Calculated properties

Ba2YAg5Se6 (C2/m) was studied in r2SCAN+rVV10, where its effective mass of holes in the b direction equals 0.38 m0, its effective hole mass 24° away from the [10−1] direction equals 1.0 m0 and its effective hole mass 11° away from the [101] direction equals 2.0 m0.
Within r2SCAN+U+rVV10, K2Mn3Br8 (C2/m) is found to have a hole eff. mass (c direction) of 7.9 m0 and an effective mass of holes in the b direction of 12 m0.
Tl4BiF7 (C2/m) was studied in r2SCAN+rVV10, where its effective mass of holes in the b direction equals 2.2 m0, its valence-band hole effective mass at an angle of 4° to c equals 5.2 m0 and its hole effective mass at 4° from the a* axis equals 25 m0.
PdCrO4 (C2/c) was studied in DFT-r2SCAN, where its m_h* along [10−1] equals 1.0 m0, its m_h* along [101] equals 2.3 m0 and its effective mass of holes in the b direction equals 18 m0.
Within r2SCAN+rVV10, ordered Mg0.5Zn0.5F2 (C2/m) is found to have an effective mass of holes in the b direction of 1.5 m0 and a m_h at 4° to [100] of 8.6 m0.
Na4Sr3P4 (Immm) was studied in DFT-r2SCAN, where its effective mass of holes in the b direction equals 0.30 m0, its hole effective mass along the a axis equals 0.81 m0 and its hole eff. mass (c direction) equals 2.2 m0.
Within DFT-r2SCAN, LaBiO2S (P3m1) is found to have a m_h* (ab plane) of 2.5 m0 and a hole eff. mass (c direction) of 0.56 m0.
SrAl4Te7 (Pmn21) was studied in r2SCAN+rVV10, where its effective mass of holes in the b direction equals 0.70 m0, its hole eff. mass (c direction) equals 2.0 m0 and its hole effective mass along the a axis equals 4.1 m0.
La2AsH3 (C2/m) was studied in DFT-r2SCAN, where its effective hole mass 4° away from the [10−1] direction equals 0.44 m0, its hole effective mass at 23° from the c* axis equals 1.2 m0 and its effective mass of holes in the b direction equals 1.5 m0.
Within r2SCAN+rVV10, perfluoroammonium tetrafluoroborate (Pbcm) is found to have a hole eff. mass (c direction) of 27 m0 and a hole effective mass along the a axis of 31 m0.
Ca3PbTe4 (Cmmm) was studied in r2SCAN+rVV10, where its hole effective mass along the a axis equals 0.58 m0, its hole eff. mass (c direction) equals 1.2 m0 and its effective mass of holes in the b direction equals 20 m0.
Zn3Co3(AsO4)4 (P21/c) was studied in r2SCAN+U, where its effective mass of holes in the b direction equals 16 m0, its valence-band hole effective mass at an angle of 8° to c equals 36 m0 and its hole effective mass at 8° from the a* axis equals 47 m0.
Within DFT-r2SCAN, double perovskite NaNd2IrO6 is found to have a m_h at 20° to [100] of 4.8 m0 and a hole effective mass at 20° from the c* axis of 12 m0.
Na2SrBr4 (Imma) was studied in r2SCAN+rVV10, where its hole effective mass along the a axis equals 0.97 m0 and its hole eff. mass (c direction) equals 9.7 m0.
Within DFT-r2SCAN, RbVO3 (Pbcm) is found to have a hole effective mass along the a axis of 2.6 m0, a hole eff. mass (c direction) of 15 m0 and an effective mass of holes in the b direction of 22 m0.
KTiF4 (Pnma) was studied in r2SCAN+U, where its hole eff. mass (c direction) equals 17 m0 and its effective mass of holes in the b direction equals 20 m0.
Within DFT-r2SCAN, Sr2BiOsO6 (C2/m) is found to have a hole effective mass at 6° from the c* axis of 1.8 m0, a m_h at 6° to [100] of 3.5 m0 and an effective mass of holes in the b direction of 4.0 m0.
CuAu-ordered copper aluminum selenide was studied in r2SCAN+rVV10, where its m_h* (ab plane) equals 0.50 m0 and its hole eff. mass (c direction) equals 1.5 m0.
Within DFT-r2SCAN, Cs2Pb3 (C2/c) is found to have a hole eff. mass (c direction) of 0.044 m0, an effective mass of holes in the b direction of 1.5 m0 and an effective hole mass m_h along the reciprocal axis a* of 3.4 m0.
Cs3Ca2CuCl9 (C2/m) was studied in r2SCAN+rVV10, where its effective mass of holes in the b direction equals 3.4 m0 and its effective hole mass 22° away from the [10−1] direction equals 22 m0.
Within r2SCAN+rVV10, SrHgNpBr6 (P312) is found to have a m_h* (ab plane) of 1.6 m0 and a hole eff. mass (c direction) of 1.0 m0.
Within DFT-r2SCAN, zircon-type samarium orthoarsenate is found to have a m_h* (ab plane) of 2.5 m0 and a hole eff. mass (c direction) of 5.7 m0.
Within r2SCAN+U, Fe2VO4 (C2/m) is found to have a hole effective mass at 3° from the a* axis of 2.9 m0, an effective mass of holes in the b direction of 7.6 m0 and a valence-band hole effective mass at an angle of 3° to c of 10 m0.
Rb2K2HgP2 (R-3m) was studied in r2SCAN+rVV10, where its m_h* (ab plane) equals 2.4 m0 and its hole eff. mass (c direction) equals 2.7 m0.
C16H32In2N4 (P-1) was studied in r2SCAN+rVV10, where its hole effective mass m_h* at 6° from [010] equals 1.5 m0 and its hole effective mass at 7° from the a* axis equals 2.5 m0.
C5H5NIBr (P-1) was studied in r2SCAN+rVV10, where its effective hole mass 14° away from the [101] direction equals 6.1 m0, its effective hole mass 23° away from the [11−1] direction equals 6.6 m0 and its effective hole mass 24° away from the [1−1−1] direction equals 30 m0.
Ca2AlOsO6 (P21/c) was studied in DFT-r2SCAN, where its m_h at 7° to [100] equals 1.5 m0, its effective mass of holes in the b direction equals 1.6 m0 and its hole effective mass at 7° from the c* axis equals 7.2 m0.
Within r2SCAN+U, ZnNi4O5 (Immm) is found to have a hole effective mass along the a axis of 0.62 m0, a hole eff. mass (c direction) of 3.5 m0 and an effective mass of holes in the b direction of 37 m0.
Within r2SCAN+rVV10, K2NaPaTe4 (P2/m) is found to have an effective hole mass 12° away from the [101] direction of 2.1 m0, an effective mass of holes in the b direction of 2.4 m0 and an effective hole mass 16° away from the [10−1] direction of 3.6 m0.
Within DFT-r2SCAN, Fr2NaGaF6 (R-3m) is found to have a m_h* (ab plane) of 8.6 m0 and a hole eff. mass (c direction) of 23 m0.
Within r2SCAN+rVV10, Cs2LiRhCl6 (P-3m1) is found to have a m_h* (ab plane) of 6.9 m0 and a hole eff. mass (c direction) of 3.0 m0.
Bi3IrS6 (P21/m) was studied in r2SCAN+rVV10, where its effective hole mass 3° away from the [101] direction equals 0.70 m0, its effective hole mass 17° away from the [10−1] direction equals 1.2 m0 and its effective mass of holes in the b direction equals 2.0 m0.